Compound	Space group	Method	Remark	Transverse acoustic velocity v<sub>T</sub> in polycrystalline form [km s⁻¹]	Elastic-constant Debye temperature T<sub>D</sub> [K]
VNbLu<sub>2</sub>O<sub>8</sub>	C2	CHGNet 0.3.0+D3(BJ) (machine-learned potential)	-	2.369	350.8
Zr<sub>2</sub>Hf<sub>4</sub>CO<sub>2</sub>	C2/m	r2SCAN	-	2.684	355.9
Fe<sub>2</sub>Nb<sub>2</sub>Sc<sub>2</sub>Si<sub>3</sub>Ge	Cm	MACE-MPA-0 (machine-learned potential)	-	3.515	468.7
HgZn<sub>3</sub>S<sub>2</sub>Se<sub>2</sub>	C2	Stillinger-Weber (force field)	-	2.327	274.4
Cu<sub>4</sub>Ni<sub>3</sub>Co	Fmm2	EAM (force field)	-	2.692	396.1
Al<sub>6</sub>Zn<sub>2</sub>ScHf<sub>3</sub>	R3m	PET-OMAD-S (machine-learned potential)	-	3.331	428.0
HgBe<sub>3</sub>TeS<sub>3</sub>	R3m	MACE-MPA-0 (machine-learned potential)	-	2.513	311.0
In<sub>3</sub>AlPt<sub>4</sub>Ta<sub>4</sub>	P-43m	PET-OMat-S (machine-learned potential)	-	2.202	270.8
Pd2PtB2	C2	r2SCAN	-	2.372	345.6
Hf2Zr3BN4	C2/m	PET-MAD-S 1.6 (machine-learned potential)	-	4.053	575.3
Pt<sub>5</sub>Co	P-62m	PBEsol	-	1.934	266.2
GaInAg<sub>2</sub>SeTe<sub>3</sub>	P1	r2SCAN	-	1.651	176.2
CoFe<sub>2</sub>Nb<sub>3</sub>Ti<sub>6</sub>	Cmmm	PET-OMat-S (machine-learned potential)	-	2.741	369.1
Sc4CSe2S	Cmmm	r2SCAN	-	3.917	493.0
Cs<sub>2</sub>H<sub>4</sub>AsPO<sub>8</sub>	C2	SevenNet-l3i5 (machine-learned potential)	-	1.707	224.8
Al<sub>4</sub>Te<sub>3</sub>SSe<sub>2</sub>	Cm	r2SCAN	-	1.751	183.9
Ti3TaNb2Ge4	Amm2	PET-OMat-S (machine-learned potential)	-	3.183	414.4
In<sub>2</sub>Au<sub>3</sub>PdNi<sub>3</sub>	Cm	MACE-MPA-0 (machine-learned potential)	-	1.567	209.9
InAl<sub>3</sub>GaBP<sub>6</sub>	Cm	PET-MAD-S 1.6+D3(BJ) (machine-learned potential)	-	3.940	484.3
Mn6Fe3CoGe6	P312	MACE-MPA-0 (machine-learned potential)	-	2.747	384.5
Mo<sub>6</sub>NbTaTi	P312	SevenNet-0 (machine-learned potential)	-	1.989	264.1
Zr<sub>2</sub>Mn<sub>2</sub>AgLiS<sub>8</sub>	Imm2	MACE-MPA-0 (machine-learned potential)	not the ground state	2.056	250.5
Au<sub>3</sub>CuRb<sub>4</sub>O<sub>8</sub>	Cm	MACE-MPA-0 (machine-learned potential)	-	1.622	191.4
Ta8VCrC8	P4/m	PET-OMat-S (machine-learned potential)	-	3.330	483.3